Calculated properties

| Formula | Space group | Theory | Remark | Energy of mixing from CdHgC4N4Se4 and CdHgC4N4S4 in the I-4 structure [meV/atom] |
|---|---|---|---|---|
| CdHgC4N4Se3S | P1 | HSE06 | doubtful: it includes the strain energy of another functional's geometry | -0.285 |